First-principles data

At the rev-vdW-DF2 level, monolayer ZrS2 on a polar monolayer of α-In2Se3-type Al2Se3 (1×1 on 1×1 cells, the polar layer strained to fit, the polar layer's dipole towards ZrS2, which lies on its fourfold side) (remark: not checked against measurements; rough, as the gap is nearly or fully closed) shows a VB offset (positive when the ZrS2 edge lies above the polar layer's) of -1.139 eV, an energy of the highest ZrS2 valence state with respect to the vacuum underneath the polar layer of -7.495 eV, a CB offset of ZrS2 measured from the polar layer's CB edge of -1.576 eV and a ZrS2 CBM referenced to the vacuum level on the polar-layer side of -6.396 eV.